Calculated properties

Compound	Space group	System	Functional	Remark	Result
α-Al2O3	R-3c	calcium–germanium defect pair (Ca_Al–Ge_Al), charge +2, spin 1, about C1 symmetry, nucleus: O with 3 Al at 1.86 to 1.94 Å, 1 O at 2.13 Å and 1 Ca at 2.15 Å, 5.82 Å from the atom with the most spin	hybrid DFT (HSE06)	-	¹⁷O hyperfine coupling (Axx + Ayy + Azz)/3 -33.9 MHz; electron–nuclear dipolar coupling constant T for ¹⁷O (A∥ = A_iso + 2T) -36.4 MHz; ¹⁷O quadrupole coupling constant -6.86 MHz; EFG asymmetry parameter η 0.28; local spin population from Voronoi analysis 0.436 electrons; Ns↑ − Ns↓ in the atom's PAW sphere 0.011 electrons
monoclinic HfO2	-	palladium substitutional on hafnium, charge -3, spin 1/2, about C1 symmetry, nucleus: O with 3 Hf at 2.05 to 2.17 Å and 1 Pd at 2.12 Å, 2.12 Å from the atom with the most spin	hybrid DFT (HSE06)	-	¹⁷O hyperfine coupling (Axx + Ayy + Azz)/3 -34.4 MHz; electron–nuclear dipolar coupling constant T for ¹⁷O (A∥ = A_iso + 2T) -5.89 MHz; ¹⁷O quadrupole coupling constant -0.87 MHz; EFG asymmetry parameter η 0.37; local spin population from Voronoi analysis 0.035 electrons; Ns↑ − Ns↓ in the atom's PAW sphere 0.004 electrons
monoclinic ZrO2	-	germanium–germanium defect pair (Ge_Zr–Ge_Zr), charge -1, spin 1/2, about C1 symmetry, nucleus: O with 1 Ge at 1.83 Å and 2 Zr at 2.11 to 2.18 Å, 1.83 Å from the atom with the most spin	r2SCAN on HSE06 geometries	this charge is never the stable one; in a test radical the isotropic part was over 25% off the all-electron value	¹⁷O hyperfine coupling (Axx + Ayy + Azz)/3 -50.8 MHz; electron–nuclear dipolar coupling constant T for ¹⁷O (A∥ = A_iso + 2T) -11.1 MHz